{"compound": "clean a-InGaZnO4 slab", "system": "O atom (bonded to C and Si, and to Ga of the surface) of intact adsorbed Si(OEt)4, surface coverage 0.86 nm⁻²", "method": "r²SCAN ΔSCF on r²SCAN+rVV10 geometries", "remark": "its lab check passed, but had no case like this; one small patch, and a learned potential made the glass; at best metastable, as a reacted form is lower", "BE(O 1s) relative to E_vac of the surface prior to adsorption (single-line experimental calibration) [eV]": 537.58, "E_B(O 1s) − E_B(substrate O 1s) [eV]": 1.54, "O 1s core-level shift excluding final-state screening, relative to the same line of the substrate [eV]": 0.66, "O 1s XPS shift due to final-state effects, measured from the substrate's own peak [eV]": 0.88}
{"compound": "4H-polytype SiC(000-1) otherwise covered by H", "system": "reaction SiCl3CH3(g) → SiCl2CH3* + Cl* (dissociative adsorption) at two neighbouring top atoms (bare C and bare C), 0.98 nm² surface cell", "method": "r²SCAN+rVV10", "Bader partial charge of the reacting silicon atom at the transition state [e]": 2.92, "Bader partial charge of the reacting chlorine atom at the transition state [e]": -0.60}
{"compound": "(101) face of alpha-cristobalite SiO2 carrying 4.9 hydroxyls per square nanometre as single silanols", "system": "N atom (in C12H31MoN4; bonded to H, C and Mo; accepting an H bond from O) of the adsorbed product of the step O-H* + Mo(NtBu)2(NMe2)2 → O-Mo(NtBu)(NHtBu)(NMe2)2*, surface coverage 0.61 nm⁻²", "method": "r²SCAN on r²SCAN+rVV10 geometries", "remark": "the product may have lower forms", "ground-state Bader charge of N [e]": -1.22, "Bader atomic charge q(N) in the core-hole final state, hole charge counted [e]": -1.21, "extra electrons in the adsorbate's Bader volumes with the core hole relative to the ground state (overestimate of charge transfer)": 0.11}
{"compound": "reaction Ru(EtCp)(dmpd)* → Ru(cyclo[C(CHCH3)CHCHCHCH])(dmpd)* + H* on Ru(0001) precovered with 0.6 (EtCp) per nm²", "system": "1.59 nm² cell, dmpd: 2,4-dimethylpentadienyl", "method": "RPBE//rev-vdW-DF2", "ΔE_TS relative to the clean surface (gas-phase reference for both) [eV]": 0.37}
{"compound": "B2H6 adsorbed on bare α-Al2O3(0001)", "system": "coverage 0.73 per nm², intact", "method": "r²SCAN+rVV10", "adsorbate net charge from Bader analysis [e]": -0.03, "VL shift upon adsorption [eV]": -0.25}
{"compound": "ditantalum nitride", "space_group": "#164", "system": "randomly distributed substitutional C on N sites, 12.1 defects per 100 lattice sites, i.e. 36% of the N sublattice", "method": "DFT-PBEsol", "N(E_F) [states/(eV atom)]": 0.36}
{"compound": "NH2/NH3-terminated GaN(0001) (3:1 ratio, all surface Ga atoms capped)", "system": "band of the antisymmetric deformation of NH3 bonded to Ga (mixed with the scissor of NH2 bonded to Ga; 6 modes per cell), cell area 1.0 nm²", "method": "r²SCAN+rVV10", "remark": "the slab has an unscreened polarization field", "intensity-weighted average harmonic wavenumber [cm⁻¹]": 1665, "harmonic freq. (deuterated, H → D) [cm⁻¹]": 1201}
{"compound": "molybdenum", "space_group": "#229", "system": "isolated 2.9 nm thick (110) slab, 13 atomic layers thick, top surface covered by an ordered hydrogen overlayer at 7.1 atoms nm⁻², T = 300 K, current ∥ [1-1-1]", "method": "DFT-r2SCAN", "remark": "not checked against measurements", "conductance per unit width in the ballistic limit [G₀/nm]": 42.7, "ballistic electrical conductance divided by cross-section area [×10¹⁵ S/m²]": 1.14, "bulk-normalized ballistic conductance per area": 0.947, "ratio of electrical conductivity to that of the bulk for a common constant relaxation time": 0.759, "fraction of the adsorbate-free film's ballistic conductance along the same lattice direction": 0.920}